Formula & Space group & Method & Crystallographic density D$_{x}$ [g/cm³] & Average nearest-neighbour interatomic distance [Å] & a-axis length [Å] & Cell length b [Å] & Unit-cell parameter c [Å] & Lattice angle β of the conventional cell [deg] \\
\hline
ordered Sc$_{0.5}$In$_{0.5}$Zr$_{2}$N$_{3}$ & C2/m, no. 12 & r²SCAN & 6.970 & 2.271 & 16.87 & 3.243 & 5.609 & 109.1 \\